DFT results

Within DFT (PBE), Na2Sr6BiSbO12 [R-3] is found to have an E_form of -2.22 eV atom⁻¹. Within DFT (PBEsol), Li3BiS3 [R3c] is found to have an E_form of -0.98 eV atom⁻¹. Within DFT (PBEsol), TiRuNi2Si8 [Cmmm] is found to have an E_form of -0.39 eV atom⁻¹. Sc2Ti2Se7 [C2/m] was studied in MACE-MPA-0 (machine-learned potential), where its E_form equals -1.21 eV atom⁻¹. In2GaAlO6 [R3] was studied in SevenNet-l3i5 (machine-learned potential), where its E_form equals -1.93 eV atom⁻¹. Within SevenNet-l3i5 (machine-learned potential), ZnSnO2 [P4mm] (remark: doubtful: it includes the strain energy of another functional's geometry) is found to have an E_form of -1.15 eV atom⁻¹. Within DFT (PBEsol), Au2Ga2SeTe3 [Fmm2] is found to have an E_form of 0.03 eV atom⁻¹. CuScTe2 [R-3m] was studied in optB88-vdW (remark: doubtful: it includes the strain energy of another functional's geometry), where its E_form equals -0.66 eV atom⁻¹. W2MnFe [P4/mmm] was studied in LAK (remark: doubtful: it includes the strain energy of another functional's geometry), where its E_form equals 0.42 eV atom⁻¹. Within DFT-LDA, KLiTaNbS6 [R3] (remark: doubtful: it includes the strain energy of another functional's geometry) is found to have an E_form of -1.17 eV atom⁻¹. Within DFT-LDA, Ba2SrHf3O9 [P4/mmm] (remark: doubtful: it includes the strain energy of another functional's geometry) is found to have an E_form of -3.70 eV atom⁻¹. Within SevenNet-l3i5 (machine-learned potential), In3AlO6 [R32] is found to have an E_form of -1.88 eV atom⁻¹. Pb4Sn3Se7 [R3m] was studied in r2SCAN meta-GGA (remark: doubtful: it includes the strain energy of another functional's geometry), where its E_form equals -0.56 eV atom⁻¹. Sr2SnTiO6 [Pmm2] was studied in r2SCAN meta-GGA, where its E_form equals -2.95 eV atom⁻¹. When Mg2SiO4 (Pnma) is measured, the formation enthalpy is -520.53 kcal/mol (298 K). forsterite (Mg2SiO4) was studied in TPSS (remark: doubtful: it includes the strain energy of another functional's geometry), where its E_form equals -2.92 eV atom⁻¹. InGa2AlSb4 [R3m] was studied in DFT (PBEsol), where its E_form equals -0.09 eV atom⁻¹. CoNi3Si2 [Pmc21] was studied in SevenNet-0 (machine-learned potential), where its E_form equals -0.55 eV atom⁻¹. Mo6BC3 [Amm2] was studied in DFT-LDA, where its E_form equals 0.06 eV atom⁻¹. W2MoGeSi5 [Cm] was studied in MACE-MPA-0 (machine-learned potential), where its E_form equals -0.33 eV atom⁻¹. PbHg2SeTe2 [Imm2] was studied in DFT (PBEsol), where its E_form equals -0.14 eV atom⁻¹. Pb3HgSeTe3 [R3m] was studied in DFT (PBEsol), where its E_form equals -0.15 eV atom⁻¹. ScGe2InTe5 [P3m1] was studied in DFT-LDA (remark: doubtful: it includes the strain energy of another functional's geometry), where its E_form equals -0.41 eV atom⁻¹. Hf3CrC2N2 [P4mm] was studied in DFT (PBE), where its E_form equals -1.06 eV atom⁻¹. Pb4HfO6 [R-3c] was studied in SevenNet-0 (machine-learned potential), where its E_form equals -1.63 eV atom⁻¹.